Task: estimate the rev-vdW-DF2 result for atomic carbon adsorbed on iridium (211) with CO preadsorbed at 9.1 per nm² (periodic surface cell of 1.09 square nanometres) (remark: this method missed its lab check on clean surfaces).
Answer: formation energy relative to CH$_{4}$(g) and H$_{2}$(g) 1.73 eV and adsorption energy relative to that on the clean surface (positive = destabilized) 0.46 eV

Task: estimate the r²SCAN result for nitrogen substituting for oxygen in amorphous gallium zinc oxide with Ga:Zn = 1:1 (site: O, original coordination: 2 Ga (1.86, 1.87 Å) + 1 Zn (1.93 Å), Fermi level: CBM, reference states: ½N$_{2}$ and ½O$_{2}$) (remark: a learned potential made the glass; not checked against measurements, and a related check on crystals missed; one site in one model; the holes would rather be in the valence band).
Answer: defect formation energy, q = +1 6.49 eV

Q: What does RPBE//rev-vdW-DF2 give for SiH$_{3}$ on the (321) surface of molybdenum precovered with 6.3 bromine atoms per nm² (periodic surface cell of 1.11 square nanometres) (remark: the same calculation in rev-vdW-DF2 missed its lab check on clean surfaces; the layer rearranges into a higher form than its reference, and a lower one may exist)?
A: The formation energy relative to SiH$_{4}$(g) and H$_{2}$(g) is -0.78 eV and the adsorption energy relative to that on the clean surface (positive = destabilized) is 1.11 eV.

Q: What does rev-vdW-DF2 give for CFO(ads) on Rh(100) (remark: this method missed its lab check)?
A: The energy of formation from H$_{2}$O(g), CH$_{4}$(g), HF(g) and H$_{2}$(g) is 1.23 eV.